Computed values

According to LAK on r2SCAN geometries, an H atom (neighbours Zn at 1.74 Å (which has 3 O); nearest O at 2.33 and 2.54 Å) with the most spin in its sphere at interstitial H (charge 0; as H on metal; nearest metals Zn at 1.7 Å, In at 2.6 Å, In at 2.8 Å, In at 3.0 Å and Ga at 3.2 Å) in reduced-density amorphous InGaZnO4 (ρ = 4.75 g cm⁻³) (remark: a learned potential made the glass; the structure isn't a minimum in HSE06; this form is never the stable one in HSE06) has a s-projected atomic spin population (PAW sphere) of 0.261 electrons.